Simulation summary

DFT (r2SCAN) gives La₃CuO₅ [P3m1] (remark: the magnetic order is undecided) a largest atomic moment of 0.15 μB, a magnetisation of 0.00 T, a size of the spin polarisation at Fermi level of 75 % and a lead of parallel spins over the best other order of -2 meV per magnetic atom.

r2SCAN+U+rVV10 predicts that GeW2O7 [P-1] has a largest atomic moment of 0.68 μB, a magnetisation of 0.00 T and a lead of parallel spins over the best other order of -152 meV per magnetic atom.

DFT (PBEsol) predicts that CrNb₆O₄ [P4/mmm] (remark: the magnetic order is undecided) has a largest atomic moment of 1.84 μB, a magnetisation of 0.15 T, a size of the spin polarisation at Fermi level of 20 % and a lead of parallel spins over the best other order of 0.0 meV per magnetic atom.

DFT (PBEsol) predicts that Nb₃Mn₃GeSiB [P-6] has a largest atomic moment of 0.87 μB, a magnetisation of 0.02 T, a size of the spin polarisation at Fermi level of 18 % and a lead of parallel spins over the best other order of -7 meV per magnetic atom.